compound; space group; case; method; remark; electron band mass [m0]
cubic barium zirconate; -; -2.4% uniaxial strain along [110]; PW91; -; 0.50
monoclinic KNaTiO3; No. 15; +1.5% uniaxial strain along [010]; DFT (PBE); doubtful; 3.86
rhombohedral CdMgSn2O6; No. 146; -2.4% biaxial strain in the (11-20) plane; DFT (PBE); -; 0.23
Ba2TiSnO6; P4/mmm; +1% biaxial strain in the (110) plane; DFT (PBEsol); -; 0.39
orthorhombic BaSrHf2O6; No. 38; +2% biaxial strain in the (001) plane, other dimensions held; DFT-LDA; -; 0.46
monoclinic ordered Hg0.5Zn0.5S; No. 8; -; PBEsol+D3(BJ); -; 0.09
rhombohedral cadmium metastannate; No. 155; -; DFT (PBE); -; 0.15
Cd2B2O5; P-1; +1% biaxial strain in the (010) plane; PBE+D3; -; 0.44